DFT results

* W(110) (clean) vs. a-SiO2 (4.1 OH nm⁻²), initial uptake of tricarbonyl(trimethylenemethane)ruthenium after the inhibitor acetylacetone (enol) (100 Pa; a layer with a one-molecule gap in each cell wherever it stays), precursor supplied at 10 Pa: transition-state theory on optB88-vdW//r2SCAN+rVV10 (no better than guessing on published processes) (remark: r2SCAN+rVV10 missed its lab check on sticking probabilities; first steps on ideal surfaces, not a film's selectivity; one patch of a glass that a learned potential made; the reference surface relaxed to a lower form; the slab has a lower form; this approach missed its lab check on selectivity; uptake on W(110) may be too high) log10 of the uptake rate on W(110) over that on SiO2 (150 °C) 4.6